Calculated properties

r2SCAN meta-GGA run on Cu8PdPt (P4/m), on the lattice of Ir8PdPt finished: lowest optical-branch frequency at the BZ center (negative for an imaginary mode) = 72.37 cm^-1
DFT (PBEsol) run on Al2B3NP4 (R3m, no. 160) finished: lowest optical-branch frequency at the BZ center (negative for an imaginary mode) = -101.9 cm^-1